Task: estimate the PBEsol on HSE06 geometries result for an O vacancy (charge 0; 1.7 Å into the amorphous SiO2 from the interface at the C face (000-1) of 4H-SiC; nearest its centre are Si at 1.4 Å, Si at 1.4 Å and O at 2.3 Å) in a stack of model 3 of SiO2 on polar 4H-SiC surfaces (remark: atoms' shifts narrowly missed their lab check; one small model of the interface).
Answer: defect-induced initial-state C 1s core-level shift for one atom 3.4 Å from the defect center 0.02 eV, defect-induced initial-state Si 2p core-level shift for one atom 3.5 Å from the defect center 0.00 eV, defect-induced initial-state O 1s core-level shift for one atom 3.6 Å from the defect center 0.01 eV and defect-induced initial-state Si 2p core-level shift for one atom 3.8 Å from the defect center 0.04 eV